Q: What does TASK give for interstitial O near the interface of SiO₂ on the polar faces of 4H-SiC (7.2 Å into the 4H-SiC from interface 1, the Si face, (0001), of 4H-SiC against SiO2, bonded to 1 C + 2 Si at charge +2, bonded to 4 Si at charge -2) (remark: one site in one model; the same calculation in HSE06 missed its lab check)?
A: The transition level above valence band of 4H-SiC (0/-2) is 2.17 eV.